DFT results

PBEsol on HSE06 geometries run on wurtzite AlN [P63mc], Ca on Al's site next to a vacancy of N, charge -1, spin 1/2, about C1 symmetry, nucleus: Al with 3 N at 1.88 to 1.92 Å, with the most spin finished: aluminum-27 nuclear quadrupole coupling eQV_zz/h = 4.62 MHz, local spin population from Voronoi analysis = 0.239 electrons